DFT results

Within DFT-r2SCAN, Y7Zr8IrN16 (P-1) is found to have a net magnetic moment μ of 0.00 Bohr magnetons per atom. Mg2ZnS3 (Cc) was studied in HSEsol, where its net magnetic moment μ equals 0.00 Bohr magnetons per atom. Ta6Nb3Ru (P2_1/m) was studied in DFT-r2SCAN, where its net magnetic moment μ equals 0.00 Bohr magnetons per atom. Within DFT-PBEsol, Zr35Ti36MnAl36 (R-3m) (remark: the magnetic order is undecided) is found to have a net magnetic moment μ of 0.02 Bohr magnetons per atom. NiAl24B7N32 (P1) was studied in DFT-r2SCAN (remark: the magnetic order is undecided), where its net magnetic moment μ equals 0.05 Bohr magnetons per atom. Zr2IrGa8 (P4/mmm) was studied in DFT-r2SCAN, where its net magnetic moment μ equals 0.00 Bohr magnetons per atom. Within HSE06+D3, PbBi2S4 (R-3m) is found to have a net magnetic moment μ of 0.00 Bohr magnetons per atom. Within DFT-r2SCAN, Ce3AsS3 (P213) (remark: the magnetic order is undecided) is found to have a net magnetic moment μ of 0.43 Bohr magnetons per atom. NiGe2 (I4/mcm) was studied in DFT-r2SCAN, where its net magnetic moment μ equals 0.00 Bohr magnetons per atom. CoNiSb6 (C2/m) was studied in DFT-r2SCAN, where its net magnetic moment μ equals 0.00 Bohr magnetons per atom. Within DFT-r2SCAN, AlB2 (P6/mmm) is found to have a net magnetic moment μ of 0.00 Bohr magnetons per atom. MoO2Br2 (Cc) was studied in r²SCAN+D4, where its net magnetic moment μ equals 0.00 Bohr magnetons per atom. Within r²SCAN+rVV10, zinc-blende BeS (F-43m) is found to have a net magnetic moment μ of 0.00 Bohr magnetons per atom. Within DFT-r2SCAN, Ga4O2(BO4)(BO3) (Pmn2_1) is found to have a net magnetic moment μ of 0.00 Bohr magnetons per atom. Within DFT-r2SCAN, Y12Si5S28 (P1) is found to have a net magnetic moment μ of 0.00 Bohr magnetons per atom. CoAsS (Pmn2_1) was studied in DFT-r2SCAN, where its net magnetic moment μ equals 0.00 Bohr magnetons per atom. VNi6Ge (P4/mmm) was studied in DFT-r2SCAN (remark: the magnetic order is undecided), where its net magnetic moment μ equals 0.03 Bohr magnetons per atom. Within DFT-r2SCAN, Ca2SF2 (P-3m1) is found to have a net magnetic moment μ of 0.00 Bohr magnetons per atom. Cd2SnAs4 (Pnma) was studied in DFT-r2SCAN, where its net magnetic moment μ equals 0.00 Bohr magnetons per atom. Within r²SCAN+rVV10, Bi2InSe4 (R-3m) is found to have a net magnetic moment μ of 0.00 Bohr magnetons per atom. Zr4Sn2CN (Pmma) was studied in DFT-r2SCAN, where its net magnetic moment μ equals 0.00 Bohr magnetons per atom. Within r²SCAN+rVV10, ordered Hf0.75Zr0.25C (Pm-3m) is found to have a net magnetic moment μ of 0.00 Bohr magnetons per atom. Bi2Ge2S5 (P-3m1) was studied in HSE06+D3, where its net magnetic moment μ equals 0.00 Bohr magnetons per atom. Within DFT-r2SCAN, Nb4VSi3 (I4/mcm) (remark: the magnetic order is undecided) is found to have a net magnetic moment μ of 0.00 Bohr magnetons per atom.